formula & space group & theory & result \\
\hline
GaAl2Te3 & C2/m & r²SCAN & volume 32.9 Å³ per atom \\
RbAs & P2_12_12_1 & HSE06 & calculated E_gap 1.25 eV \\
TlSc3N2 & P6_3/mmc & r²SCAN & minimum anti-site pair energy 4.91 eV \\
MgRu2P & Cmcm & r²SCAN & volume 14.3 Å³ per atom \\